Calculations on Ca2SbO2Se2 in C2/m with r2SCAN yield a minimum antimony–oxygen bond distance d_min of 2.09 Å, a minimum calcium–oxygen bond distance d_min of 2.26 Å and a minimum antimony–selenium bond distance d_min of 2.77 Å. Calculations on monoclinic aluminum chromium oxide (Al2CrO5) in C2/c with r2SCAN+U yield a single-crystal elastic constant C11 of 371 GPa, a single-crystal elastic constant C12 of 132 GPa, a single-crystal elastic constant C13 of 155 GPa, a single-crystal elastic constant C22 of 454 GPa, a single-crystal elastic constant C23 of 127 GPa and a single-crystal elastic constant C33 of 441 GPa. Calculations on orthorhombic iron uranium selenide (FeUSe3) in Cmcm with r2SCAN yield a principal component of the electric field gradient at the iron site of 11.3 ×10²¹ V/m² and a η_Q(Fe) of 0.36. Calculations on tetragonal Bi2O2Te in I4/mmm with r2SCAN yield a principal component of the electric field gradient at the bismuth site of -11.4 ×10²¹ V/m², a η_Q(Bi) of 0.00, an absolute value of eQV_zz/h at the bismuth nucleus of 116 MHz, a highest-frequency Bi NQR line of 19.4 MHz, a principal component of the electric field gradient at the oxygen site of -0.93 ×10²¹ V/m² and a η_Q(O) of 0.00. Calculations on orthorhombic Ti2I3Br in Pmn21 with r2SCAN+U+rVV10 yield a volume per atom of 33 A^3/atom. Calculations on triclinic FeSb2O3Br2 in P-1 with r2SCAN+U+rVV10 yield an average volume of iron atoms by Bader partitioning of 10.7 Å^3, an average volume of antimony atoms by Bader partitioning of 21.9 Å^3, an average volume of oxygen atoms by Bader partitioning of 13.3 Å^3 and an average volume of bromine atoms by Bader partitioning of 35.0 Å^3. With r2SCAN, we obtain for NdCoSi3 in I4mm a principal component of the electric field gradient at the cobalt site of -1.78 ×10²¹ V/m², a η_Q(Co) of 0.00, an absolute value of eQV_zz/h at the cobalt nucleus of 18.1 MHz and a highest-frequency Co NQR line of 3.87 MHz. Calculations on monoclinic Cr-Ni-Pt compound Cr2Ni6Pt in C2/m with r2SCAN (remark: metallic, and in good metals electrons carry most of the heat) yield a Pugh's ductility index (B/G) of 2.05, a longitudinal sound velocity of 5.60 km/s, a transverse sound velocity of 3.05 km/s, a Debye-averaged speed of sound of 3.40 km/s, a Debye temp. of 448 K and a minimum lattice contribution to the thermal conductivity of 1.3 W/m-K. With HSE06, we obtain for monoclinic sodium rhodium zirconium oxide (Na2Rh2ZrO6) in C2/m a calculated band gap of 3.5 eV. Calculations on orthorhombic Na4SiSe4 in Pnma with r2SCAN+rVV10 shifted to the HSE06 gap yield a refractive index n_a at 589 nm of 2.17, a refractive index for 589 nm light polarised parallel to the b-axis of 2.16 and a refractive index along the c axis at 589 nm of 2.17. With r2SCAN, we obtain for Pb2InGeS5 in Cmc21 a ΔH_f of -0.6 eV atom⁻¹. Calculations on rhombohedral CrP2S6 in R3 with r2SCAN+rVV10 yield a principal component of the electric field gradient at the chromium site of -1.25 ×10²¹ V/m², a η_Q(Cr) of 0.00, an absolute value of eQV_zz/h at the chromium nucleus of 4.55 MHz and a highest-frequency Cr NQR line of 2.28 MHz. With r2SCAN, we obtain for tetragonal zirconium manganese silicide (Zr2MnSi2) in P4/mbm a net spin moment of 0.5 Bohr magnetons per atom. With r2SCAN, we obtain for monoclinic hafnium aluminum germanide (Hf2Al6Ge) in C2/m an average volume of hafnium atoms by Bader partitioning of 16.2 Å^3, an average volume of aluminum atoms by Bader partitioning of 16.9 Å^3 and an average volume of germanium atoms by Bader partitioning of 21.1 Å^3. With r2SCAN+rVV10, we obtain for the 121Sb Mössbauer spectrum of triclinic Sb17S27 in P1 an average isomer shift relative to InSb of -5.50 mm/s. With r2SCAN+U, we obtain for Ba4Y2Fe2O11 in Pmc21 a single-crystal elastic constant C11 of 211 GPa, a single-crystal elastic constant C12 of 66.5 GPa, a single-crystal elastic constant C13 of 67.2 GPa, a single-crystal elastic constant C22 of 152 GPa, a single-crystal elastic constant C23 of 54.1 GPa and a single-crystal elastic constant C33 of 183 GPa. With r2SCAN+U, we obtain for triclinic BaFe(BO3)2 in P-1 a minimum boron–oxygen bond distance d_min of 1.35 Å, a minimum iron–oxygen bond distance d_min of 1.89 Å and a minimum barium–oxygen bond distance d_min of 2.70 Å. Calculations on tetragonal francium rubidium tantalum telluride (Fr2RbTaTe4) in I-42m with r2SCAN+rVV10 yield an ab-plane hole mass of 1.2 mₑ and an effective hole mass along the crystallographic c axis of 1.5 mₑ. Calculations on rhombohedral palladium platinum selenide (PdPt3Se8) in R-3m with r2SCAN+rVV10 yield a ΔH_f of -0.4 eV atom⁻¹. Calculations on monoclinic Zn-In-Ga compound ZnIn2Ga6 in P2/m with r2SCAN yield a Ga 4s orbital occupancy per atom of 1.2, a centroid of the occupied Ga 4s PDOS (E_F = 0) of -5.61 eV, a Ga 4p orbital occupancy per atom of 2.0 and a centroid of the occupied Ga 4p PDOS (E_F = 0) of -3.94 eV. Calculations on K2AuBr2Cl2 in Fmmm with r2SCAN+rVV10 yield a minimum gold–chlorine bond distance d_min of 2.42 Å, a minimum gold–bromine bond distance d_min of 2.60 Å and a minimum potassium–chlorine bond distance d_min of 3.16 Å. With r2SCAN+U+rVV10 shifted to the HSE06 gap, we obtain for monoclinic lead manganese indium bromide (PbMnInBr5) in C2/c an optical absorption edge at 1 μm⁻¹ (direct transitions only) of 3.86 eV, a calculated absorption onset relative to the band gap of 0.15 eV, an optical absorption edge at 10 μm⁻¹ (direct transitions only) of 4.06 eV, a direct contribution to the absorption coefficient at 589 nm of 0.00 per μm and a η_max of an ideal 0.5 μm thick solar cell (direct transitions only) of 0.2 %. Calculations on orthorhombic yttrium bismuth telluride (Y3Bi2Te) in Immm with r2SCAN+rVV10 yield a mean Bader effective charge Q_B of Y of 1.69 e, a mean Bader effective charge Q_B of Bi of -1.78 e and a mean Bader effective charge Q_B of Te of -1.52 e. Calculations on ScPd3Cu2 in Cmmm with r2SCAN yield an unscreened Drude plasma energy of 3.40 eV, a minimum unscreened plasma energy over polarizations of 2.85 eV, a plasmonic quality factor −ε_1/ε_2 at 633 nm of 0.16, a solar energy absorption of an opaque layer of 40 %, a visible transmittance T_vis at a film thickness of 10 nm of 25 % and a spectral width of the hyperbolic regime of 0.00 eV. Calculations on MnIrGe in Pnma with r2SCAN yield a ΔH_f of -0.4 eV atom⁻¹. Calculations on orthorhombic Y-Sc-Ir compound YSc5Ir6 in Cmmm with r2SCAN yield a bulk resistivity times mean free path along the axis where the product is largest of 32.3 ×10⁻¹⁶ Ω m². Calculations on Mg3Ag4Zn2In2 in P-3m1 with r2SCAN yield an ε_2^inter(0.5 eV) of 48, an ε_2^inter(0.75 eV) of 44, an ε_2^inter(1 eV) of 44, an ε_2^inter(1.25 eV) of 40, an ε_2^inter(1.5 eV) of 26 and an ε_2^inter(2 eV) of 30. Calculations on hexagonal Rb2CmF6 in P-62m with r2SCAN yield an average volume of rubidium atoms by Bader partitioning of 23.9 Å^3, a Bader basin volume averaged over Cm sites of 14.4 Å^3 and an average volume of fluorine atoms by Bader partitioning of 14.3 Å^3. With r2SCAN, we obtain for monoclinic copper tin sulfide (Cu2SnS3) in Cc a single-crystal elastic constant C46 of -10.9 GPa. Calculations on rhombohedral Y6SbO12 in R-3 with r2SCAN yield an electronic density of states N(E_F) with SO coupling of 0.43 per eV per atom. Calculations on orthorhombic Sr-Ag-Zn compound Sr6Ag5Zn in Cmmm with r2SCAN yield a volume-normalized absorption cross section of a small nanosphere in water (400–700 nm) of 33 μm²/μm³ and a volume-normalized absorption cross section of a small nanosphere in water (700–1350 nm) of 13 μm²/μm³. Calculations on CrMn6SnN2 in P4/mmm with r2SCAN yield a volume-normalized absorption cross section of a small nanosphere in water (400–700 nm) of 17 μm²/μm³ and a volume-normalized absorption cross section of a small nanosphere in water (700–1350 nm) of 6.1 μm²/μm³.